Computed values

- Rb2Na2SeTe [P4mm]: PET-MAD-S 1.6 (machine-learned potential) (remark: without LO-TO splitting) highest Γ-point phonon frequency 194 cm-1
- Ta2O5 [Cmmm], +3.6% biaxial strain in the (100) plane: PBEsol (remark: without LO-TO splitting) highest Γ-point phonon frequency 794 cm-1
- Ag2Ga2SSe3 [C2], +1.6% biaxial strain in (001), no Poisson relaxation: r2SCAN (remark: without LO-TO splitting) highest Γ-point phonon frequency 320 cm-1
- Ge3Si [Pmma], -1.5% biaxial strain in the (010) plane: rVV10 (remark: without LO-TO splitting) highest Γ-point phonon frequency 387 cm-1
- Ru2PtPd [P4/mmm]: LDA (remark: without LO-TO splitting) highest Γ-point phonon frequency 221 cm-1
- HgGa2Se2 [R-3m]: PBEsol (remark: doubtful: it relaxed to a cell whose proportions differ from the given one's by over 8%; without LO-TO splitting) highest Γ-point phonon frequency 305 cm-1
- MgInAlTe4 [I-4]: PET-OMat-S (machine-learned potential) (remark: without LO-TO splitting) highest Γ-point phonon frequency 309 cm-1
- ZrTiMo2N2 [Pm]: PET-OMat-S (machine-learned potential) (remark: without LO-TO splitting) highest Γ-point phonon frequency 570 cm-1
- Au2CdI4 [P-42m], in the unit cell of Ag2CdI4: PBEsol (remark: without LO-TO splitting) highest Γ-point phonon frequency 141 cm-1
- TiPt2Ni [P4/mmm]: r2SCAN (remark: without LO-TO splitting) highest Γ-point phonon frequency 214 cm-1
- Ba3SrGe2Se8 [Pm]: r2SCAN (remark: without LO-TO splitting) highest Γ-point phonon frequency 294 cm-1
- IrRhZnAl [F-43m], -0.8% biaxial strain in the (110) plane: r2SCAN (remark: without LO-TO splitting) highest Γ-point phonon frequency 327 cm-1